Calculated properties

DFT-r2SCAN gives tetragonal Sr2Rh4BiAs3 [P-4m2, no. 115] a calculated band gap of 0.00 eV.

DFT-r2SCAN predicts that tetragonal ZrRh2Cu [P4/mmm, no. 123] has a calculated band gap of 0.00 eV.

DFT-HSE06 gives monoclinic C12H12N2S2 [P21/c, no. 14] a calculated band gap of 3.68 eV.

DFT-HSE06 gives trigonal K3AcSb2O6 [P-3m1, no. 164] a calculated band gap of 4.08 eV.

DFT-HSE06 predicts that tetragonal LiAgZnF6 [P42nm, no. 102] has a calculated band gap of 2.76 eV.

DFT-r2SCAN predicts that Sr2Au4InSn3 [P-4m2] has a calculated band gap of 0.00 eV.

r²SCAN+U predicts that tetragonal Ba2CeNbO6 (barium cerium niobate) [I4/m, no. 87] has a calculated band gap of 0.49 eV.

DFT-HSE06 gives monoclinic Ac2FeRhO6 [P21/c, no. 14] a calculated band gap of 2.80 eV.

DFT-r2SCAN predicts that orthorhombic SrInSn4 [Immm, no. 71] has a calculated band gap of 0.00 eV.

r²SCAN+U gives LiBaCoF6 [P21/c] a calculated band gap of 2.79 eV.

DFT-HSE06 predicts that orthorhombic NiVTe5 [Cmcm, no. 63] has a calculated band gap of 0.00 eV.

DFT-HSE06 gives trigonal Gd2SnAt2 [P-3m1, no. 164] a calculated band gap of 0.26 eV.